DFT (PBEsol) gives ScIn3O6 (R3, No. 146) an atomic volume of 12.5 Å³/atom.

DFT (PBE) gives CaCd (Pm-3m, No. 221) (using the SrCd cell parameters) a density of states N(E) averaged over approximately E_F ± 0.2 eV of 0.793 states/eV per atom and an avg. Fermi velocity v_F of 6.406 10⁵ m/s.